DFT results

crystal  space group  functional  remark  mixing enthalpy with respect to F-43m TiRuAl2 and F-43m TiFeAl2 [meV/atom]
Ti4Fe3RuAl8  P-43m  ωB97X  doubtful: it includes the strain energy of another functional's geometry  2.288
Ti2FeRuAl4  P-4m2  r2SCAN  -  2.876